PET-OMat-S (machine-learned potential) run on MoTiGe [Pnma] finished: Debye temperature from elastic wave velocities = 459.5 K
PET-OMAD-S (machine-learned potential) run on Ag4PdCa5 [P4/mmm] finished: E_form = -0.4 eV per atom